Relaxed structures from a DFT study of these cases:
- interstitial F in Al3Zr (I4/mmm)
- interstitial F next to a vacancy of Zr in Al3Zr (I4/mmm)
- off-center F on Al's site in Al3Zr (I4/mmm)

They can include metastable forms and reference structures, such as a clean host or a free molecule. Learned potentials proposed many of the starting structures, and made any amorphous part.

A periodic cell (Al150FZr50), relaxed in r2SCAN:
201
Lattice="10.0055 -10.0055 -8.6106 10.0055 10.0055 8.6106 -10.0055 -10.0055 8.6106" pbc="T T T"
Al 8.006 -8.003 -6.446
Al 6.004 -12.008 -4.305
Al 8.003 -10.005 -4.308
Al 6.006 -8.004 -4.306
Al 10.006 -8.004 -4.307
Al 8.006 -6 -4.306
Al 12.003 -6.004 -4.304
Al 6.004 -10.005 -2.17
Al 6.005 -6.003 -2.161
Al 10.003 -6.005 -2.161
Zr 4.001 -12.005 -2.051
Zr 4.007 -8.006 -2.044
Zr 8.003 -8.004 -2.049
Zr 4.007 -4.003 -2.046
Zr 8.004 -4.002 -2.046
Zr 11.997 -4.006 -2.038
Al 1.996 -16.013 -0.006
Al 0.001 -14.007 -0.001
Al 3.979 -14.016 -0.024
Al 1.997 -12.007 -0.003
Al 5.996 -11.994 -0.021
Al 0 -10.008 0.002
Al 4.004 -10.002 -0.002
Al 8.004 -9.994 -0.01
Al 2.002 -8.006 0.001
Al 6.004 -8 -0.002
Al 10.005 -8.001 -0.004
Al 0.004 -6.006 0.007
Al 4.005 -6 0
Al 8.004 -6.001 -0.002
Al 12 -6.007 0.003
Al 2.003 -4.002 -0.001
Al 6.004 -4 -0.001
Al 10.001 -4.003 0.001
Al 13.998 -4.012 0.015
Al 0.005 -2.003 0.006
Al 4.005 -2 -0.001
Al 8.003 -2 0
Al 11.99 -2.001 0.01
Al 16.004 -1.999 0.023
Al 6.004 0.001 -0.001
Al 10.002 0 0.002
Al 14.005 0.004 0.007
Al 18.008 0.005 0.006
Zr 0.001 -16.009 2.044
Zr 0.003 -12.009 2.048
Zr 3.994 -12.004 2.036
Zr -0.001 -8.003 2.048
Zr 4 -7.995 2.042
Zr 8.004 -7.989 2.041
Zr 0.002 -4.002 2.048
Zr 4.002 -3.999 2.045
Zr 8.003 -3.998 2.046
Zr 12.004 -4.004 2.047
Zr -0.001 -0.001 2.043
Zr 4.002 0.001 2.044
Zr 8.002 0.003 2.048
Zr 12.007 -0.001 2.048
Zr 16.009 0.002 2.048
Al 1.996 -10.001 2.148
Al 10.01 1.996 2.148
Al -1.998 -14.007 2.161
Al 2.001 -14.011 2.168
Al -2 -10.009 2.166
Al 5.999 -10.004 2.193
Al -2.002 -6.005 2.169
Al 2 -5.999 2.163
Al 6.002 -5.995 2.159
Al 10.004 -6 2.159
Al -2.002 -2.002 2.165
Al 2.002 -2 2.165
Al 6.004 -1.998 2.161
Al 10.002 -2 2.166
Al 14.006 -2.002 2.169
Al 1.997 1.997 2.159
Al 6 2.001 2.168
Al 14.012 2 2.163
Al -3.997 -14.008 4.304
Al 0.001 -14.007 4.307
Al 4.013 -14.02 4.304
Al -1.998 -12.007 4.306
Al 2.013 -12.01 4.317
Al -3.999 -10.009 4.303
Al 0.002 -10.006 4.305
Al 3.921 -9.911 4.305
Al 8.021 -9.91 4.317
Al -2 -8.006 4.306
Al 1.975 -7.98 4.307
Al 5.994 -7.978 4.301
Al 10.011 -7.99 4.301
Al -4.003 -6.004 4.305
Al -0.008 -5.996 4.305
Al 3.999 -5.995 4.306
Al 8.004 -5.994 4.306
Al 12.006 -6.004 4.303
Al -2.002 -4.002 4.305
Al 2.002 -4 4.304
Al 6.003 -3.997 4.304
Al 10.002 -3.999 4.303
Al 14.007 -4.003 4.305
Al 0 -2.002 4.303
Al 4.006 -2 4.304
Al 8.004 -1.998 4.306
Al 12.005 -2 4.306
Al 2.001 0 4.304
Al 6.004 0.001 4.307
Al 10.005 0.002 4.305
Al 14.015 -0.008 4.305
Al 4.002 1.998 4.307
Al 8.001 2.013 4.317
Al 12.031 1.975 4.307
Al 10.1 3.921 4.305
Al 5.991 4.013 4.304
Al 14.016 3.999 4.306
Al 5.705 -11.859 4.383
Al -4 -12.007 6.449
Al -0.004 -12.006 6.45
Al -4.002 -8.008 6.438
Al 0.001 -4.001 6.441
Al 4.003 -4 6.45
Al 8.004 -4 6.449
Al 12.003 -4.002 6.438
Al 0.002 0.002 6.439
Al 4 -0.003 6.449
Al 8.005 -0.004 6.45
Al 3.978 -12.013 6.539
Al -0.003 -8.002 6.456
Al 3.995 -7.994 6.465
Al 8.004 -7.994 6.453
Al -4.004 -4.004 6.453
Al 12.009 -0.003 6.456
Al 3.992 3.992 6.455
Al 7.998 3.978 6.539
Al 12.017 3.995 6.465
Zr -6.001 -10.007 6.563
Zr -2.001 -10.006 6.564
Zr 1.99 -9.998 6.573
Zr 5.994 -10.003 6.556
Zr -6.009 -6.009 6.554
Zr -1.999 -6.005 6.56
Zr 1.999 -5.999 6.567
Zr 6.002 -5.999 6.564
Zr 10.004 -6.001 6.563
Zr -1.998 -1.998 6.565
Zr 2.002 -2.003 6.562
Zr 6.003 -2.001 6.564
Zr 10.005 -2.001 6.564
Zr 1.999 1.999 6.564
Zr 6 1.991 6.573
Zr 10.013 1.99 6.573
Zr 5.976 5.976 6.62
Zr 10.008 5.994 6.556
Al -8.005 -10.007 8.607
Al -6.007 -8.01 8.604
Al -2.001 -8.008 8.607
Al 2 -8.003 8.612
Al 6.003 -8.003 8.609
Al 10.004 -8.005 8.607
Al -4.01 -6.027 8.586
Al 0.003 -6.002 8.609
Al 4.005 -6 8.61
Al 8.005 -6 8.609
Al -1.989 -4.009 8.589
Al 2.005 -4.002 8.608
Al 6.006 -4.001 8.61
Al 0.011 -2.001 8.6
Al 4.004 -2.002 8.609
Al 8.006 -2.002 8.611
Al 2.005 -0.001 8.607
Al 6.002 -0.005 8.612
Al 3.998 1.995 8.613
Al 8.004 1.985 8.62
Al 5.994 3.992 8.625
Al 8.006 5.999 8.633
Zr -6.02 -6.02 10.645
Zr -1.998 -6.011 10.647
Al -4.051 -4.051 10.571
Zr -1.991 -1.991 10.594
Zr 2.01 -6.006 10.652
Zr 6.006 -6.003 10.655
Zr 2.016 -2.002 10.651
Zr 6.007 -2.003 10.657
Zr 1.998 1.998 10.653
Zr 6.002 1.999 10.657
Zr 6 6 10.664
Al 0.001 -4.006 10.803
Al 4.01 -4.003 10.77
Al -0.004 -0.004 10.761
Al 4.005 -0.001 10.769
Al 3.998 3.998 10.787
F -2.742 -2.742 12.574
Al 2.027 -4.012 12.911
Al 0.095 -1.984 12.928
Al 4.012 -2.002 12.917
Al 2.015 0.005 12.911
Al 4.002 2 12.913
Al -1.853 -4.301 12.993
Al 2.011 -2.001 15.064
Al 1.997 1.997 15.058
Al -1.997 -1.997 15.176
Zr 0.002 0.002 15.172

A periodic cell (Al150FZr49), relaxed in r2SCAN:
200
Lattice="10.0055 -10.0055 -8.6106 10.0055 10.0055 8.6106 -10.0055 -10.0055 8.6106" pbc="T T T"
Al 8.005 -8.004 -6.449
Al 6.002 -12.006 -4.31
Al 8.004 -10.004 -4.31
Al 6.005 -8.006 -4.305
Al 10 -8.008 -4.305
Al 8.002 -6.007 -4.302
Al 11.995 -6.01 -4.302
Al 6.006 -6.009 -2.158
Al 9.999 -6.008 -2.157
Al 14 -6.009 -2.152
Zr 4.003 -12.006 -2.052
Al 6.017 -10.019 -2.143
Zr 8.004 -8.006 -2.052
Zr 16.007 -4.001 -2.072
Zr 4.015 -8.017 -2.036
Zr 4.006 -4.007 -2.043
Zr 8.001 -4.004 -2.045
Zr 11.994 -4.009 -2.039
Al 2.006 -16.002 0.002
Al 0.006 -14.004 0.001
Al 4.02 -13.994 0.008
Al 2.009 -12.006 -0.002
Al 6.057 -12.011 0.041
Al 8.009 -10.059 0.041
Al 0.007 -10.007 -0.001
Al 4.026 -10.024 0.011
Al 2.011 -8.011 0.003
Al 6.021 -8.028 0.011
Al 9.992 -8.022 0.008
Al 0.007 -6.009 -0.003
Al 4.009 -6.013 0.003
Al 8.004 -6.011 -0.002
Al 12 -6.008 0.002
Al 2.006 -4.01 -0.003
Al 6.004 -4.009 -0.001
Al 10.001 -4.008 0.001
Al 14.005 -4.002 -0.006
Al 4.007 -2.003 0
Al 8.003 -2.003 0.001
Al 11.998 -2.002 0.001
Al 16.006 -2.003 -0.009
Al 6.003 0 -0.001
Zr -0.002 -16.008 2.044
Zr 0.007 -12.006 2.045
Zr 0.002 -8.006 2.043
Zr 4.018 -8.021 2.047
Zr 0.002 -4.004 2.036
Zr 4.004 -4.005 2.043
Zr 8.004 -4.009 2.045
Zr 12.005 -4.001 2.044
Zr -0.002 -0.002 2.034
Zr 4 -0.004 2.043
Zr 8.003 0.002 2.043
Zr 12.006 -0.001 2.044
Zr 16.011 -0.003 2.032
Zr 4.008 -12.008 2.056
Zr 8.006 -8.01 2.056
Al -2 -14.004 2.166
Al 2.005 -14.009 2.165
Al 6.115 -10.117 2.174
Al -1.999 -10.006 2.165
Al 2.009 -10.006 2.162
Al -1.999 -6.004 2.16
Al 2.009 -6.011 2.162
Al 6.004 -6.012 2.162
Al 10.007 -6.007 2.165
Al -1.999 -2.003 2.156
Al 2.002 -2.003 2.16
Al 6.004 -2.003 2.165
Al 10.002 -2.002 2.166
Al 14.007 -2.001 2.162
Al 2.001 2.002 2.163
Al 5.995 1.997 2.161
Al 10.009 2.003 2.17
Al 14.006 2.002 2.163
Al -4.004 -14.009 4.307
Al -0.003 -14.01 4.307
Al 3.983 -14.036 4.298
Al -2.001 -12.008 4.306
Al 2.005 -12.008 4.317
Al 5.862 -11.986 4.346
Al -4.002 -10.004 4.305
Al -0.001 -10.005 4.306
Al 3.98 -9.978 4.307
Al 7.984 -9.864 4.346
Al -2 -8.002 4.308
Al 1.994 -8.001 4.308
Al 5.975 -7.982 4.307
Al 10.034 -7.985 4.298
Al -3.996 -6 4.304
Al -0.002 -6.001 4.304
Al 3.998 -5.996 4.308
Al 8.006 -6.007 4.317
Al 12.013 -5.992 4.309
Al -1.998 -4.005 4.301
Al 1.999 -4 4.304
Al 6.003 -4.001 4.306
Al 10.008 -3.999 4.307
Al 14.011 -3.997 4.305
Al 0.003 -2.004 4.301
Al 4 -2.002 4.308
Al 8.006 -2.001 4.306
Al 12.011 -1.999 4.309
Al 1.998 -0.007 4.304
Al 6.002 0 4.305
Al 10.007 0.002 4.307
Al 14.009 -0.002 4.305
Al 3.993 1.989 4.308
Al 8.004 2.011 4.31
Al 12.006 2 4.305
Al 5.961 3.98 4.292
Al 10.002 4.033 4.279
Al 14.008 4.003 4.305
Al -4.003 -12.008 6.447
Al -0.005 -12.008 6.45
Al 3.981 -12.005 6.448
Al -0.005 -8.003 6.447
Al 8.003 -7.983 6.448
Al 4.001 -3.998 6.447
Al 8.006 -3.997 6.45
Al 8.006 0.001 6.447
Al 12.012 3.997 6.441
Zr 10.004 -10.004 6.539
Al -3.999 -8.001 6.45
Al 3.996 -7.998 6.461
Al 12.012 -7.997 6.459
Al -3.99 -3.991 6.463
Al -0.009 -3.994 6.469
Al 12.012 -3.996 6.453
Al -0.011 -0.012 6.463
Al 3.999 -0.004 6.45
Al 12.012 -0.003 6.453
Al 8.003 3.987 6.471
Zr -5.994 -9.998 6.57
Zr -2.003 -10.008 6.564
Zr 1.989 -10.001 6.571
Zr 5.996 -9.998 6.559
Zr -5.992 -5.99 6.576
Zr -2.001 -6.006 6.56
Zr 1.993 -5.995 6.569
Zr 5.999 -5.991 6.571
Zr 10.012 -5.991 6.571
Zr -1.999 -2.004 6.552
Zr 2.004 -2.001 6.56
Zr 6.006 -1.999 6.564
Zr 10.007 -1.998 6.565
Zr 1.988 1.99 6.576
Zr 5.996 1.992 6.57
Zr 10.011 1.997 6.567
Zr 10.012 5.996 6.564
Al -8.003 -10.004 8.605
Al -0.004 -10.003 8.611
Al 3.998 -10.005 8.607
Al 8.006 -10.003 8.602
Al -6.001 -8.001 8.612
Al -2.004 -8.008 8.603
Al 1.997 -8.002 8.612
Al 6.003 -8 8.607
Al 10.005 -8.001 8.605
Al -3.995 -5.992 8.614
Al -0.008 -6.01 8.605
Al 4 -6 8.612
Al 8.005 -5.995 8.611
Al 2.008 -3.995 8.605
Al 6 -3.998 8.611
Al 4.005 -1.998 8.603
Al 8.006 -1.999 8.611
Al 1.99 -0.007 8.614
Al 6.003 0 8.609
Al 3.999 1.998 8.612
Al 8.007 1.996 8.611
Al 6.001 4.001 8.605
Al 8.005 6 8.604
Al 10.009 8.004 8.604
Al -2.004 -3.955 8.651
Al -0.047 -1.998 8.651
Zr -2.009 -6.029 10.643
Zr 2.003 -6.005 10.644
Al -0.042 -3.96 10.632
Zr 2.026 -1.994 10.643
Zr 6.005 6.005 10.645
Zr -6.004 -6.003 10.653
Zr 6.005 -6.002 10.654
Al -3.938 -3.949 10.744
Zr 6.002 -2 10.654
Al -0.053 -0.064 10.744
Zr 2.001 2.002 10.653
Zr 6.007 2.003 10.654
Al 4 -4.005 10.78
Al 4.006 0.009 10.772
Al 4.001 4.002 10.774
F -1.396 -2.606 12.016
Al -2.058 -4.127 12.936
Al 1.971 -3.999 12.889
Al 3.992 -2.001 12.92
Al 0.125 -1.944 12.936
Al 2.023 0.042 12.903
Al 4.015 2.01 12.919
Al -2 -2.002 15.066
Al 2.016 -2 15.081

A periodic cell (Al149FZr50), relaxed in r2SCAN:
200
Lattice="10.0055 -10.0055 -8.6106 10.0055 10.0055 8.6106 -10.0055 -10.0055 8.6106" pbc="T T T"
Zr 9.982 -10.002 -6.553
Al 8.001 -12.001 -6.49
Al 7.973 -7.969 -6.26
Al 5.999 -12.005 -4.31
Al 7.999 -10.03 -4.295
Al 5.97 -8.007 -4.289
Al 10.033 -8.013 -4.289
Al 8.002 -5.977 -4.288
Al 12.01 -6.002 -4.306
Al 6.003 -10.007 -2.158
Al 6.001 -6.001 -2.163
Al 10.009 -6 -2.161
Zr 4.003 -12.007 -2.043
Zr 4.002 -8.002 -2.041
Zr 8.006 -8.003 -2.042
Zr 4.002 -4 -2.047
Zr 8.005 -4 -2.044
Zr 12.01 -3.999 -2.043
Al 0.082 -17.939 0
Al 2.018 -15.961 0
Al 4.008 -14.007 0
Al 2 -12.012 0
Al 6.003 -12.006 0
Al 0 -10.007 0
Al 4 -10.006 0
Al 8.005 -10.004 0
Al 1.999 -8.006 0
Al 6.004 -8.006 0
Al 10.006 -8.003 0
Al 0.002 -6.01 0
Al 3.998 -6 0
Al 8.004 -6.002 0
Al 12.018 -5.997 0
Al 1.997 -3.999 0
Al 6.001 -3.998 0
Al 10.01 -3.996 0
Al 14.022 -3.981 0
Al 0.026 -2.028 0
Al 3.989 -1.999 0
Al 8.005 -1.999 0
Al 12.013 -1.995 0
Al 16.08 -1.948 0
Al 1.993 -0.009 0
Al 5.999 -0.001 0
Al 10.007 0 0
Al 14.052 0 0
Zr -0.003 -16.008 2.049
Zr 0.001 -12.003 2.046
Zr 4.003 -12.007 2.043
Zr 0.001 -8.008 2.046
Zr 4.002 -8.002 2.041
Zr 8.006 -8.003 2.042
Zr -0.003 -4.012 2.047
Zr 4.002 -4 2.047
Zr 8.005 -4 2.044
Zr 12.01 -3.999 2.043
Zr 8.003 -0.001 2.045
Zr 12.013 0 2.043
Al -2.002 -14.003 2.147
Zr 4.001 -0.003 2.051
Zr 16.001 0.004 2.083
Al 1.986 1.986 2.149
Al 14.011 2.001 2.143
Al 2.002 -14.005 2.161
Al -2.002 -10.006 2.164
Al 2.003 -10.006 2.169
Al 6.003 -10.007 2.158
Al -2.003 -6.01 2.16
Al 2 -6.003 2.159
Al 6.001 -6.001 2.163
Al 10.009 -6 2.161
Al 1.992 -1.997 2.17
Al 6.002 -2.001 2.163
Al 10.009 -1.998 2.159
Al 14.018 -1.996 2.155
Al 6 1.999 2.161
Al 10.006 1.998 2.161
Al -4.007 -14.004 4.301
Al 0.004 -14.002 4.305
Al 4.004 -14.006 4.309
Al -2.001 -12.006 4.303
Al 2.003 -12.005 4.307
Al 5.999 -12.005 4.31
Al -4.001 -10.006 4.302
Al -0.002 -10.006 4.305
Al 4 -10.008 4.308
Al 7.999 -10.03 4.295
Al -2.002 -8.006 4.305
Al 2.001 -8.006 4.308
Al 5.97 -8.007 4.289
Al 10.033 -8.013 4.289
Al -4.003 -6.004 4.304
Al -0.001 -6.006 4.305
Al 3.997 -6 4.309
Al 8.002 -5.977 4.288
Al 12.01 -6.002 4.306
Al -2.003 -3.998 4.299
Al 1.997 -4.003 4.306
Al 5.998 -3.999 4.309
Al 10.01 -3.996 4.306
Al 14.01 -4.001 4.302
Al -0.002 -1.994 4.298
Al 4.004 -2.002 4.308
Al 8.004 -2.001 4.307
Al 12.008 -1.999 4.303
Al 2.007 0.004 4.311
Al 6.004 0 4.309
Al 10.004 0 4.306
Al 14.005 -0.003 4.303
Al 4.003 2 4.306
Al 8.003 2 4.306
Al 12.006 1.999 4.303
Al 6.003 4.001 4.307
Al 10.005 4 4.306
Al 14.003 4.005 4.302
Al 7.973 -7.969 6.26
Al -4.003 -12.006 6.447
Al -4.005 -8.007 6.45
Al 0.001 -8.008 6.45
Al -4.002 -4.004 6.441
Al -0.002 -4.004 6.442
Al 12.008 -4 6.45
Al 4 -0.001 6.446
Al 8.004 0 6.446
Al 12.008 0 6.442
Al 0.003 -12.004 6.452
Al 4.013 -12.001 6.456
Al 8.001 -12.001 6.49
Zr 5.995 -10.001 6.528
Al 4.005 -8.005 6.467
Al 4.001 -4.003 6.455
Al 8.003 -3.998 6.463
Al 0 -0.001 6.459
Al 4.005 4.005 6.454
Al 8.003 3.995 6.451
Al 12.006 4.002 6.452
Zr -6.005 -10.009 6.559
Zr -2.003 -10.006 6.566
Zr 2.008 -10.005 6.568
Zr 9.982 -10.002 6.553
Zr -6.005 -6.005 6.563
Zr -2.002 -6.006 6.567
Zr 1.998 -6.004 6.566
Zr 6.002 -5.998 6.571
Zr 10.003 -6.003 6.561
Zr -2.001 -2.004 6.572
Zr 1.999 -2.004 6.568
Zr 6.002 -1.999 6.567
Zr 10.007 -1.997 6.565
Zr 2.002 2.004 6.57
Zr 6.001 1.998 6.565
Zr 10.007 1.998 6.565
Zr 6.009 6.002 6.571
Zr 10.003 5.994 6.563
F 8.904 -9.294 8.611
Al -6.015 -8.01 8.611
Al -2.002 -8.008 8.611
Al 2.006 -8.009 8.611
Al 6.047 -8.038 8.611
Al -4.006 -6.009 8.611
Al 0 -6.008 8.611
Al 4.007 -6.019 8.611
Al 8.008 -5.995 8.611
Al -2.003 -4.006 8.611
Al 2.006 -4.007 8.611
Al 6.003 -3.998 8.611
Al 9.999 -3.998 8.611
Al 0.001 -2.003 8.611
Al 4.002 -1.999 8.611
Al 8.003 -2 8.611
Al 2.001 -0.001 8.611
Al 6.003 0 8.611
Al 4.004 2 8.611
Al 8.004 2 8.611
Al 6.002 3.999 8.611
Al 8.007 5.977 8.611
Zr 6.002 -5.998 10.65
Zr -2.001 -2.004 10.649
Zr -6.005 -6.005 10.658
Zr -2.002 -6.006 10.654
Zr 1.998 -6.004 10.656
Zr 1.999 -2.004 10.653
Zr 6.002 -1.999 10.655
Zr 2.002 2.004 10.651
Zr 6.001 1.998 10.656
Zr 6.009 6.002 10.65
Al -4.002 -4.004 10.78
Al -0.002 -4.004 10.78
Al 4.001 -4.003 10.766
Al 0 -0.001 10.762
Al 4 -0.001 10.775
Al 4.005 4.005 10.768
Al -2.003 -3.998 12.922
Al 1.997 -4.003 12.915
Al -0.002 -1.994 12.923
Al 4.004 -2.002 12.913
Al 2.007 0.004 12.911
Al 4.003 2 12.915
Al 1.992 -1.997 15.052
Al 1.986 1.986 15.072

A periodic cell (Al149FZr50), relaxed in r2SCAN:
200
Lattice="10.0055 -10.0055 -8.6106 10.0055 10.0055 8.6106 -10.0055 -10.0055 8.6106" pbc="T T T"
Al 12.003 -8.005 -6.453
Al 8.008 -8.003 -6.441
Al 6.006 -12.009 -4.3
Al 8.007 -10.009 -4.299
Al 6.007 -8.005 -4.299
Al 10.005 -8.007 -4.302
Al 8.006 -6.004 -4.303
Al 12.002 -6.007 -4.304
Al 6.005 -6.005 -2.163
Al 10.004 -6.005 -2.159
Al 6.007 -10.009 -2.148
Al 14.003 -6.005 -2.149
Zr 4.005 -16.004 -2.042
Zr 4.006 -12.008 -2.039
Zr 4.006 -8.01 -2.041
Zr 8.008 -8.01 -2.036
Zr 4.012 -3.998 -2.047
Zr 8.005 -4.003 -2.045
Zr 12.005 -4.003 -2.044
Al 0 -18 0.003
Al 2.001 -16.006 0
Al 0.001 -14.004 0.001
Al 4.002 -14.006 0.002
Al 2.001 -12.006 0.001
Al 6.009 -12.013 0.023
Al 0.001 -10.007 0
Al 4.005 -10.008 0.003
Al 8.007 -10.012 0.028
Al 2.003 -8.005 -0.003
Al 6.007 -8.006 0.006
Al 10.007 -8.013 0.011
Al 4.003 -6.003 -0.005
Al 8.004 -6.003 0.003
Al 12.008 -6.001 0.002
Al 1.994 -3.999 -0.025
Al 6.003 -4.002 -0.003
Al 10.005 -4 0.001
Al 14.008 -4.001 0
Al 3.993 -2 -0.011
Al 8.006 -2 -0.001
Al 12.004 -2.001 0
Al 16.005 -1.999 0.003
Al 10.006 -0.002 0
Al 14.007 0 0.001
Al 18.006 0.011 0.008
Zr 0 -16.008 2.045
Zr 3.997 -16.011 2.043
Zr -0.001 -12.006 2.045
Zr 3.986 -12.005 2.045
Zr 0.001 -8.001 2.04
Zr 4.001 -8.004 2.04
Zr 8.008 -7.991 2.05
Zr 12.009 -7.994 2.043
Zr 0.001 -4 2.033
Zr 3.996 -4 2.035
Zr 8.004 -4.001 2.045
Zr 12.007 -4.001 2.046
Zr 0.001 0 2.042
Zr 3.997 -0.004 2.039
Zr 8.005 0 2.044
Zr 12.009 -0.001 2.045
Zr 16.013 -0.002 2.049
Al 5.999 1.995 2.148
Al -1.998 -14.006 2.163
Al 1.997 -14.008 2.164
Al -1.999 -10.004 2.162
Al 1.997 -10.003 2.162
Al 6.017 -10.015 2.169
Al -1.999 -6.002 2.158
Al 2 -6.002 2.154
Al 6.002 -6 2.16
Al 10.007 -5.999 2.168
Al -1.997 -2.002 2.158
Al 1.996 -2.001 2.158
Al 6.001 -2.001 2.157
Al 10.005 -2 2.16
Al 14.008 -2.001 2.167
Al 10.01 1.997 2.165
Al 14.014 1.997 2.166
Al -3.998 -14.007 4.304
Al -0.002 -14.007 4.306
Al 3.986 -14.011 4.302
Al -2 -12.005 4.304
Al 1.993 -12.005 4.307
Al 5.931 -11.989 4.315
Al -4.001 -10.006 4.304
Al -0.001 -10.006 4.302
Al 3.99 -9.997 4.303
Al 7.978 -9.923 4.336
Al -2.002 -8.002 4.304
Al 1.998 -8 4.3
Al 5.998 -7.993 4.305
Al 10.012 -8.01 4.319
Al -4.004 -6.005 4.307
Al -0.002 -6 4.303
Al 4.001 -5.998 4.299
Al 8.006 -5.998 4.309
Al 12.008 -5.999 4.307
Al -2.002 -4.003 4.307
Al 1.997 -3.999 4.301
Al 6.003 -3.998 4.302
Al 10.007 -3.999 4.307
Al 14.01 -4.001 4.308
Al -0.002 -2.002 4.308
Al 4 -2 4.302
Al 8.005 -2 4.303
Al 12.006 -2.001 4.307
Al 1.994 -0.006 4.305
Al 6.001 -0.001 4.302
Al 10.008 -0.003 4.306
Al 14.012 -0.003 4.311
Al 3.987 1.986 4.305
Al 8.007 1.999 4.309
Al 12.011 1.996 4.308
Al 5.942 3.944 4.304
Al 10.015 3.991 4.305
Al 14.008 4.006 4.307
Al -4.001 -12.006 6.442
Al -4.005 -8.005 6.444
Al -0.001 -8.006 6.44
Al 4.001 -8.001 6.446
Al 4.004 -3.998 6.438
Al 8.006 -3.998 6.448
Al 12.009 -3.999 6.449
Al 8.004 -0.003 6.447
Al 12.011 -0.004 6.447
Al 12.006 4.007 6.44
Al -0.001 -12.007 6.451
Al 3.995 -12.004 6.452
Al 7.993 -11.97 6.529
Al 7.996 -7.985 6.461
Al -3.999 -4 6.457
Al 0 -4.002 6.461
Al 0 -0.003 6.456
Al 4.001 -0.003 6.451
Al 8.011 3.995 6.468
Zr -6.002 -10.01 6.564
Zr -2.001 -10.006 6.563
Zr 1.999 -10.005 6.565
Zr 5.987 -9.989 6.572
Zr 9.997 -9.971 6.586
Zr -2.002 -6.003 6.566
Zr 2.002 -6.003 6.558
Zr 6.001 -5.993 6.566
Zr 10.007 -5.995 6.568
Zr -1.997 -2.002 6.583
Zr 2 -2 6.569
Zr 6.005 -2 6.565
Zr 10.007 -2.001 6.565
Zr 1.997 1.998 6.571
Zr 6 1.996 6.568
Zr 10.008 1.987 6.567
Zr 6.008 6.005 6.553
Zr 10.001 6.003 6.55
Al -8.008 -10.006 8.599
Al -4.003 -10.005 8.607
Al -6.003 -8.005 8.606
Al -2.002 -8.007 8.608
Al 2.004 -8.008 8.607
Al 6.002 -8.001 8.612
Al -4.003 -6.001 8.613
Al 0.007 -6.018 8.6
Al 4.008 -6.007 8.607
Al 8.006 -5.996 8.611
Al -2.006 -4.001 8.621
Al 2.022 -4.011 8.596
Al 6.01 -4.001 8.61
Al 0.006 -1.992 8.634
Al 4.013 -2 8.605
Al 8.008 -2 8.609
Al 2.003 0.001 8.618
Al 6.007 0.001 8.61
Al 4.004 2.003 8.613
Al 8.005 1.997 8.611
Al 6.005 4.004 8.61
Al 10.004 4 8.6
Al 8.005 6.001 8.612
Al 10.013 8.01 8.598
Zr 2.023 -6.025 10.643
Zr 2.043 -2.007 10.624
Zr -1.998 -6.01 10.655
Zr 6.012 -6.007 10.655
Al 0.056 -4.044 10.656
Zr -1.974 -2.014 10.718
Zr 6.01 -2 10.654
Zr 6.008 2.005 10.654
Zr 6.004 6.004 10.658
Al -3.999 -3.999 10.795
Al 4.018 -4.012 10.77
Al 4.007 0.005 10.774
Al 4.004 4.003 10.779
Al 0.017 -0.013 10.863
F -1 -2.78 12.692
Al -2.13 -4.164 12.931
Al 2.03 -4.011 12.894
Al 3.992 -2 12.9
Al 1.976 -0.022 12.91
Al 3.989 1.988 12.916
Al 1.969 -1.997 14.948
Al 2.004 2.004 15.058
